First-principles data

compound, method, remark, topmost occupied level with respect to the bulk VBM [eV], lowest unoccupied state relative to the bulk CB minimum [eV]
Σ37 (743)[-111] symmetric tilt grain boundary in diamond-cubic Si, DFT-PBEsol, "from thin grains and few k-points, so it can be tenths of an eV off; may depend on the cell's size", -0.11, 0.13
the Σ19 (532)[-111] symmetric tilt grain boundary in rock-salt MgO, DFT-PBEsol, "from thin grains and few k-points, so it can be tenths of an eV off", 0.34, -1.17